First-principles data

At the PBEsol+D3(BJ) level, InNaTe2 in No. 140 shows a harmonic mean of the directional hole effective masses of 0.485 m_0. According to BLYP, MoWGe2Si2(010) surface in No. 65 (16.2 Å slab) has a density of states N(E) averaged over approximately E_F ± 0.2 eV of 0.339 states/eV per atom. At the r2SCAN+rVV10 level, NbTa2Si6 in No. 21 shows a density of states N(E) averaged over approximately E_F ± 0.4 eV of 0.297 states/eV per atom. At the GLLB-SC level, 4H-ZnSe(10-10) surface in No. 186 (10.3 Å slab) shows a calculated smallest direct gap of 2.637 eV. In the lab, ZnSe (F-43m) shows a band gap of 2.7 eV (p-type). According to MACE-MPA-0 (machine-learned potential), Mg3CdSTe3 in No. 25 has a Hill shear modulus of 14.34 GPa, an E_Hill of 38.28 GPa, a Poisson's ratio (Voigt–Reuss–Hill average) of 0.335, a polycrystalline longitudinal sound velocity of 3.854 km s⁻¹, a v_t (polycrystal) of 1.920 km s⁻¹ and a θ_D from the mean sound velocity of 202.0 K. According to GLLB-SC, α-NaS in P-62m has a calculated E_gap of 2.1 eV. According to DFT (LDA), ScTaGe4 in F222 (remark: doubtful: it includes the strain energy of another functional's geometry) has a ΔE_f of -0.4 eV atom⁻¹. At the DFT-r2SCAN level, MgGaInO4(11-20) surface in No. 160 (8.4 Å slab) shows an ionisation energy of 6.2 eV.